DFT results

## InSe, sheet, two layers, turned 180°, Se over a hollow
PBE+D3(BJ) results
bilayer binding energy: 0.306 J m⁻²

## molybdenum disulphide (MoS2), 2D sheet, 180°-twisted bilayer with S in the hollow position
PET-OMat-S+D3(BJ) (machine-learned potential) results
bilayer binding energy: 0.451 J m⁻²

## InGaSe2, 2D sheet, 180°-twisted bilayer, Se-on-In stacking
PBE+D3 results
bilayer binding energy: 0.270 J m⁻²

## indium monotelluride (InTe), 2D sheet, untwisted bilayer, Te facing a hollow of the other layer
PBE+D3(BJ) results
bilayer binding energy: 0.304 J m⁻²

## Sb2Se3, sheet, two layers, parallel, Se over a deeper Se
PBE+D3(BJ) results
bilayer binding energy: 0.409 J m⁻²

## GeBi2SeTe3, 2D sheet, parallel-stacked bilayer, Se on top of Te
PET-MAD-S 1.6 (machine-learned potential) results
remark: doubtful: it includes the strain energy of another functional's geometry
bilayer binding energy: 0.032 J m⁻²

## tin(IV) sulfide (SnS2), 2D sheet, two stacked monolayers, same orientation, sulfur above deeper-lying sulfur
revPBE+D3 results
bilayer binding energy: 0.343 J m⁻²

## PbI2, sheet, two layers, parallel, I over I
MACE-MPA-0+D3(BJ) (machine-learned potential) results
bilayer binding energy: 0.116 J m⁻²

## WS2, sheet, two layers, turned 180°, S over S
optB88-vdW results
bilayer binding energy: 0.301 J m⁻²

## cadmium(II) fluoride (CdF2), 2D sheet, 180°-twisted bilayer, F-on-Cd stacking
DFT-LDA results
bilayer binding energy: 0.518 J m⁻²

## gallium(II) selenide (GaSe), 2D sheet, 180°-twisted bilayer, Se-on-Ga stacking
PBEsol+D3(BJ) results
bilayer binding energy: 0.508 J m⁻²

## zirconium nitride bromide (ZrNBr), 2D sheet, 180°-twisted bilayer, Br-on-N stacking
PET-OMat-S+D3(BJ) (machine-learned potential) results
bilayer binding energy: 0.307 J m⁻²

## molybdenum ditelluride (MoTe2), 2D sheet, 180°-twisted bilayer, Te-on-Mo stacking
rev-vdW-DF2 results
bilayer binding energy: 0.359 J m⁻²